Calculated properties

Within PBE+D3(BJ), the lithium calcium germanate(100) surface [I-42m, #121] (t<sub>film</sub> = 12.8 Å) is found to have an electron affinity of 3.41 eV.
the CsCl-type cesium bromide(110) surface [Pm-3m, #221] (t<sub>film</sub> = 15.0 Å) was studied in LDA+SOC, where its electron affinity equals 1.61 eV.
A 2D sheet of SnSSe [C2/m, #12] (2-layer) was studied in PBE0@PBE, where its electron affinity equals 4.73 eV.
Within HSE06, the Nb<sub>Ta</sub> defect in a sheet of tantalum iridium telluride (dopant: Nb, 25%) is found to have an electron affinity of 4.50 eV.